First-principles data

HfZrSi4 (Amm2) by r²SCAN => E_f -0.6 eV atom⁻¹
Cs2SnAs2S6 (P-3m1) by r2SCAN+rVV10 => E_f -0.8 eV atom⁻¹
AgPbMn2Cl8 (P-1) by r2SCAN+U+rVV10 => E_f -1.2 eV atom⁻¹
K6HgSe4 (P6_3mc) by r2SCAN+rVV10 => E_f -1.2 eV atom⁻¹
Sc4CS3 (Cmmm) by r²SCAN => E_f -1.9 eV atom⁻¹
K2BeSnS4 (I-4) by r2SCAN+rVV10 => E_f -1.1 eV atom⁻¹
BaZn3 (Pmmn) by r²SCAN => E_f -0.2 eV atom⁻¹
Ra2ThS6 (P4_2/nmc) by r2SCAN+rVV10 => E_f -1.9 eV atom⁻¹
Na6MoAs4 (P6_3mc) by r2SCAN+rVV10 => E_f -0.5 eV atom⁻¹
CaIr2In7 (I4/mmm) by r²SCAN => E_f -0.4 eV atom⁻¹
Ca2Cu4ZnSi3 (P-4m2) by r²SCAN => E_f -0.4 eV atom⁻¹
ordered Ba0.2Sr0.8NbO3 (P4/mmm) by r²SCAN => E_f -3.1 eV atom⁻¹
PrPd3S4 (Pm-3n) by r²SCAN => E_f -1.1 eV atom⁻¹
CaYSi2 (Cmcm) by r²SCAN => E_f -0.7 eV atom⁻¹
MgNbCoIr (F-43m) by r²SCAN => E_f -0.4 eV atom⁻¹
Ti2RhPt (P4/mmm) by r²SCAN => E_f -0.9 eV atom⁻¹